Computed values

r2SCAN+rVV10 predicts that a free-standing 2D crystal of GeBi2Se2Te2 (R3m) (1-layer) (remark: doubtful) has an ionization potential (IP) of 6.11 eV.
MACE-MPA-0 (machine-learned potential) gives CoRhAgCu (P1) an E_f of 0.22 eV/atom.